Calculated properties

## Rh₄Sr₃Si₄ (space group I4̄3m)
r²SCAN results
ΔHf: -0.86 eV atom⁻¹

## Ga₂Sc₄O (space group P2₁/m)
r²SCAN results
ΔHf: -1.30 eV atom⁻¹